HSE06 gives a (10-10) film of SnAs (about 10 Å thick, with Au for the outermost As) a calculated energy gap of 0.00 eV.

LDA gives 4H-barium ruthenium trioxide a calculated energy gap of 0.00 eV.

WC predicts that Pb6HfO8 (Fm-3m) (remark: doubtful: the gap is so narrow that the bands may be crossed or inverted) has a calculated energy gap of 0.08 eV.

N12-SX predicts that elemental silicon (Si) (P21/m) has a calculated energy gap of 0.88 eV. As measured, Si (phase not stated) has a band gap of 1.1 eV (indirect, bulk).

r2SCAN+rVV10 predicts that the (100) surface of Fe3Pt4Ni2 (C2/m) (3.9 Å film) has a calculated energy gap of 0.00 eV.

DD-r2SCANH predicts that Rb2TiBrCl5 (I4mm) has a calculated energy gap of 4.63 eV.

HISS predicts that an orthorhombic perovskite lanthanum yttriate(100) slab (9.1 Å film) has a calculated energy gap of 4.89 eV.

r2SCAN predicts that a Hf2Zr2Nb3N7(001) slab (C2/m) (14.0 Å film) has a calculated energy gap of 0.00 eV.